Calculated properties

* nitrogen substituting for oxygen in amorphous indium gallium oxide with In:Ga = 1:5, on a threefold O site with Ga (1.86, 1.89 Å) and In (2.08 Å) neighbors in the defect-free host, Fermi energy at the conduction band edge, with respect to ½N2 and ½O2: DFT-HSE06 (remark: a learned potential made the glass; not checked against measurements, and a related check on crystals missed; one site in one model; includes a lasting rearrangement of the glass) ΔE_f (charge +1) 6.75 eV
* atomic Al adsorbed on Al-terminated NiAl(100): r2SCAN+rVV10//rev-vdW-DF2 (remark: the same calculation in rev-vdW-DF2 missed its lab check) ΔE_form vs. Al(s) -0.50 eV